Computed values

rev-vdW-DF2 predicts that one In atom replacing an Ti atom in the topmost plane of the C54-TiSi<sub>2</sub>(131) surface terminated by both Si and Ti (indices refer to a cell with a < b < c) has an In z-coordinate relative to the top atoms of the clean slab (positive towards vacuum) of 0.66 Å, an In offset from the lattice site of 0.73 Å, a r(In–nearest Si) of 2.86 Å, a r(In–nearest Ti) of 3.24 Å, a partial charge on In from Bader analysis of 0.29 e and a largest host-lattice atomic displacement u<sub>max</sub> of 0.33 Å.